boron monoarsenide (F-43m, no. 216) (in the BP lattice) was studied in PBE, where its hole mass (harmonic mean over directions) equals 0.233 m_e. CdSn3O4 (Cm, no. 8) was studied in LDA (remark: doubtful), where its hole mass (harmonic mean over directions) equals 1.505 m_e. Within rev-vdW-DF2, W2Mo2Se3Te5 (P3m1, no. 156) (strained +3.38% in shear between [1-100] and [0001]) is found to have a hole mass (harmonic mean over directions) of 1.806 m_e, an energy relative to the unstrained cell of 1.607 meV/atom and a shear stress of 0.634 GPa. cubic perovskite lead metastannate was studied in PBE+U (remark: doubtful), where its hole mass (harmonic mean over directions) equals 1.512 m_e. Within LDA, SnGe3Se2Te2 (Pm, no. 6) (remark: doubtful: the gap is so narrow that the bands may be inverted) is found to have a hole mass (harmonic mean over directions) of 0.258 m_e. RbLaS2 (R-3m, no. 166) (+1.6% [0001] uniaxial strain) was studied in PBEsol, where its hole mass (harmonic mean over directions) equals 0.758 m_e, its energy relative to the unstrained cell equals 1.129 meV/atom and its uniaxial stress, positive in tension equals 0.806 GPa. Within PBEsol, RbGeBrI2 (Cm, no. 8) (+3.6% [001] uniaxial strain) is found to have a hole mass (harmonic mean over directions) of 0.162 m_e and a uniaxial stress, positive in tension of 0.576 GPa. B1 barium monoselenide was studied in r²SCAN, where its hole mass (harmonic mean over directions) equals 0.508 m_e. ordered In0.25Al0.75N (Cm, no. 8) (+3% uniaxial deformation along [010], cell otherwise fixed) was studied in LAK, where its hole mass (harmonic mean over directions) equals 1.428 m_e. Within PBE, NaLaZr2O6 (I-42m, no. 121) ((001) plane strained biaxially by +1.5%) is found to have a hole mass (harmonic mean over directions) of 1.341 m_e, an energy relative to the unstrained cell of 4.731 meV/atom and a mean in-plane stress, positive in tension of 3.843 GPa. Sc2GaAlO6 (P-6m2, no. 187) (+1.6% [0001] uniaxial strain) was studied in PBEsol, where its hole mass (harmonic mean over directions) equals 1.185 m_e, its energy relative to the unstrained cell equals 1.617 meV/atom and its uniaxial stress, positive in tension equals 3.337 GPa. 8H-carborundum (-4.5% [0001] uniaxial strain) was studied in r2SCAN+D3(BJ), where its hole mass (harmonic mean over directions) equals 0.521 m_e, its energy relative to the unstrained cell equals 39.38 meV/atom and its uniaxial stress, positive in tension equals -27.81 GPa. Experiment gives unstrained SiC (4H, P63mc) a hole mass of 1 m_e (density-of-states). Within PBE, LaYAl2O6 (I-42m, no. 121) is found to have a hole mass (harmonic mean over directions) of 1.087 m_e. Within PBE, InGaAl8As10 (Cm, no. 8) is found to have a hole mass (harmonic mean over directions) of 0.212 m_e. Within PBEsol, Rb5CuSe3 (P-62m, no. 189) ((11-20) plane strained biaxially by +3%) (remark: doubtful: the gap is so narrow that the bands may be inverted) is found to have a hole mass (harmonic mean over directions) of 2.767 m_e. Within PBE, Y2PbZrO6 (R32) is found to have a hole mass (harmonic mean over directions) of 2.514 m_e.